Simulation summary

compound; method; conduction band lineup (top layer measured from the bottom layer) [eV]
vertical SnSe2/HfS3 heterostructure of monolayers; r2SCAN+rVV10 with HSE06 band edges; -0.379
vertical WTeS/MoSeTe heterostructure of monolayers; r2SCAN+rVV10 with HSE06 band edges; -0.893
vertical PtTeSe/ZrSSe heterostructure of monolayers; r2SCAN+rVV10 with HSE06 band edges; 0.374
vertical HfS3/MoS2 heterostructure of monolayers; r2SCAN+rVV10 with HSE06 band edges; -0.461
vertical WSeTe/MoSSe heterostructure of monolayers; r2SCAN+rVV10 with HSE06 band edges; 0.421
vertical Mo0.25W0.75Te2/MoSeS heterostructure of monolayers; r2SCAN+rVV10 with HSE06 band edges; 0.656
vertical ZrNCl/HfSeS heterostructure of monolayers; r2SCAN+rVV10 with HSE06 band edges; 0.223
vertical ZrSe2/Mo0.75W0.25Se2 heterostructure of monolayers; r2SCAN+rVV10 with HSE06 band edges; -1.131